Calculated properties

Q: What does r²SCAN give for CaGeSeO6 in P-31c (at 600 K)?
A: The wavenumber below which modes carry 50% of the heat in a polycrystal with 100 nm grains is 110 cm^-1 and the wavenumber below which modes carry 90% of the heat in a polycrystal with 100 nm grains is 305 cm^-1.

Task: estimate the r2SCAN+rVV10 result for Ba3Te2S in #164 (T = 600 K).
Answer: wavenumber below which modes carry 50% of the heat in a polycrystal with 100 nm grains 49 cm^-1 and wavenumber below which modes carry 90% of the heat in a polycrystal with 100 nm grains 84 cm^-1